At the LDA level, the P21/c monoclinic phase of ZrO₂ with Ba dopants at 3.12% of cation sites and charge-neutralizing O vacancies at 1.56% of sites (clamped to the polar phase's (001) plane at -1% biaxial strain, in its own lowest orientation, one quasi-random Zr31BaO63 cell) (remark: not checked against measurements) shows a mean static permittivity (at fixed strain) of 19.2, a static permittivity normal to the film (at fixed strain, with its long axis along the film's normal and its twofold axis in the film's plane) of 16.3, a mean optical permittivity of 5.31, a lowest principal static permittivity (at fixed strain) of 16.1, a middle principal static permittivity (at fixed strain) of 20.4 and a highest principal static permittivity (at fixed strain) of 21.2.
At the LDA level, the Ba₃Zr₂O₇ member of the Ruddlesden-Popper homologous series ((001) film at +2% biaxial strain, space group Cmcm, the ideal Ruddlesden-Popper cell's axes a ≤ b, single domain at 0 K and fixed strain) (remark: not checked against measurements; its symmetry isn't settled) shows a mean static permittivity of 85.4, a static permittivity normal to the film of 21.5, a static permittivity along a of 117, a static permittivity along b of 117 and a static permittivity along c of 21.5.
At the LDA level, P21/c Hf₀.₅Zr₀.₅O₂ co-doped with 6.25% Ga on the cation sublattice and 3.12% F on the anion sublattice (stress-free, one quasi-random Hf15Zr15Ga2O62F2 cell) shows a mean static permittivity (at fixed strain) of 18.1, a lowest principal static permittivity (at fixed strain) of 15.0, a middle principal static permittivity (at fixed strain) of 19.2 and a highest principal static permittivity (at fixed strain) of 20.1.
According to r2SCAN+rVV10, polar orthorhombic Hf₀.₅Zr₀.₅O₂ (space group 29) with cation-site Ba at 6.25% and compensating O vacancies on 3.12% of the O sublattice ((111) film at +2% biaxial strain, one quasi-random Hf15Zr15Ba2O62 cell) (remark: not checked against measurements; the polar phase is strongly distorted) has a mean static permittivity (at fixed strain) of 29.3, a static permittivity normal to the film (at fixed strain) of 27.0, a mean optical permittivity of 4.82, a static permittivity along the long axis a (at fixed strain) of 23.2, a static permittivity along b (at fixed strain) of 27.7 and a static permittivity along the polar axis c (at fixed strain) of 36.9.
According to PBEsol, the P21/c monoclinic phase of HfO₂ with Al dopants at 6.25% of cation sites and charge-neutralizing O vacancies at 1.56% of sites (clamped to the polar phase's (111) plane at +3% biaxial strain, in its own lowest orientation, one quasi-random Hf30Al2O63 cell) (remark: not checked against measurements) has a mean static permittivity (at fixed strain) of 20.7, a static permittivity normal to the film (at fixed strain, with its long axis at about 55° to the film's normal, its twofold axis at about 55° to the film's normal and the normal within its obtuse angle) of 18.7, a mean optical permittivity of 4.97, a lowest principal static permittivity (at fixed strain) of 16.4, a middle principal static permittivity (at fixed strain) of 20.0 and a highest principal static permittivity (at fixed strain) of 25.5.
At the r2SCAN+rVV10 level, tetragonal (P42/nmc) HfO2 with Al on 12.5% of the cation sites and compensating vacancies on 3.12% of the O sites (clamped to the polar phase's (001) plane at -2% biaxial strain, in its own lowest orientation, one quasi-random Hf28Al4O62 cell) (remark: this method missed its lab check; the tetragonal cell is distorted, and is tetragonal only on average) shows a mean static permittivity (at fixed strain) of 28.0, a static permittivity normal to the film (at fixed strain, with its fourfold axis along the film's normal) of 18.0, a lowest principal static permittivity (at fixed strain) of 17.6, a middle principal static permittivity (at fixed strain) of 22.4 and a highest principal static permittivity (at fixed strain) of 43.9.
According to r2SCAN+rVV10 with PBEsol's Born charges and ε∞, rutile TiO₂ with 1 Ti replaced by Sn in a supercell of 8 formula units ((110) film at +2% biaxial strain, space group Cm, the ideal rutile cell's axes a ≤ b, single domain at 0 K and fixed strain) (remark: this method missed its lab check; the cell is polar, so this may be a frozen ferroelectric's response; undoped rutile TiO2 comes out much too soft) has a mean static permittivity of 239, a static permittivity normal to the film of 93.5, a static permittivity along a of 169, a static permittivity along b of 169 and a static permittivity along c of 379.
At the HSE06 level, monoclinic (P21/c) ZrO2 with La on 12.5% of the cation sites and Nb on 12.5% of the cation sites (stress-free, one quasi-random Zr24La4Nb4O64 cell) shows a mean static permittivity (at fixed strain) of 26.7, a lowest principal static permittivity (at fixed strain) of 18.5, a middle principal static permittivity (at fixed strain) of 24.3 and a highest principal static permittivity (at fixed strain) of 37.3.
At the LDA level, monoclinic (P21/c) ZrO2 with N on 3.12% of the anion sites and F on 3.12% of the anion sites (stress-free, Zr32O60N2F2 cell) shows a mean static permittivity (at fixed strain) of 19.2, a lowest principal static permittivity (at fixed strain) of 16.1, a middle principal static permittivity (at fixed strain) of 20.3 and a highest principal static permittivity (at fixed strain) of 21.3.
According to PBEsol, polar orthorhombic Hf₀.₅Zr₀.₅O₂ (space group 29) with cation-site Sr at 3.12% and compensating O vacancies on 1.56% of the O sublattice ((001) film at +1% biaxial strain, one quasi-random Zr16Hf15SrO63 cell) (remark: not checked against measurements) has a mean static permittivity (at fixed strain) of 25.6, a static permittivity normal to the film (at fixed strain) of 26.5, a mean optical permittivity of 5.26, a static permittivity along the long axis a (at fixed strain) of 22.4, a static permittivity along b (at fixed strain) of 28.1 and a static permittivity along the polar axis c (at fixed strain) of 26.5.
According to r²SCAN, polar orthorhombic Hf₀.₅Zr₀.₅O₂ (space group 29) with cation-site Dy at 6.25% and compensating O vacancies on 1.56% of the O sublattice (stress-free, one quasi-random Hf15Zr15Dy2O63 cell) has a mean static permittivity (at fixed strain) of 23.7, a static permittivity along the long axis a (at fixed strain) of 20.4, a static permittivity along b (at fixed strain) of 25.1 and a static permittivity along the polar axis c (at fixed strain) of 25.5.
At the r2SCAN+rVV10 level, monoclinic ZrO₂, space group P21/c, with Si substituted on 6.25% of the cation sublattice (clamped to the polar phase's (001) plane at -3% biaxial strain, in its own lowest orientation, one quasi-random Zr30Si2O64 cell) (remark: not checked against measurements) shows a mean static permittivity (at fixed strain) of 18.9, a static permittivity normal to the film (at fixed strain, with its long axis along the film's normal and its twofold axis in the film's plane) of 16.0, a mean optical permittivity of 4.80, a lowest principal static permittivity (at fixed strain) of 15.6, a middle principal static permittivity (at fixed strain) of 19.9 and a highest principal static permittivity (at fixed strain) of 21.1.